We ran LDA on rocksalt LaP in No. 225 and found that its Hill shear modulus is 49.42 GPa, its modulus of elasticity (Hill average) is 123.8 GPa, its elastic tensor component C11 is 193.8 GPa, its elastic tensor component C12 is 27.83 GPa and its elastic tensor component C44 is 34.45 GPa.

We ran MACE-MPA-0 (machine-learned potential) on CaCu2SnSe4 in I-4 and found that its Hill shear modulus is 9.66 GPa, its modulus of elasticity (Hill average) is 27.11 GPa, its elastic tensor component C11 is 57.27 GPa, its elastic tensor component C12 is 41.77 GPa, its elastic tensor component C13 is 42.08 GPa and its elastic tensor component C33 is 52.29 GPa.